Calculated properties

orthorhombic titanium niobium vanadium oxide (Ti2NbVO8) (#35), +3.6% uniaxial strain along [010] by PBE => largest local magnetic moment (spin contribution) 1.274 Bohr magnetons, E(ε) − E(0) 11.34 meV atom⁻¹, stress along the uniaxial loading direction (positive for tension) 9.024 GPa